Computed values

C6H20N2O9Pt (space group P-1) by r2SCAN + SOC → hole-band spin splitting 0.00 meV, valence-band spin-splitting coefficient α 0.00 eV Å, spin splitting of the conduction band 0.00 meV, spin-splitting strength α in the conduction band 0.00 eV Å
Mo2Cr3C2 (space group C2/m) by r2SCAN → unscreened Drude plasma energy 3.59 eV, minimum unscreened ħω_p over polarizations 2.96 eV, first (lowest) plasmon energy 12.05 eV, solar absorptance α_s (opaque) 37 %, VLT (10 nm film) 14 %, width of the hyperbolic region 0.00 eV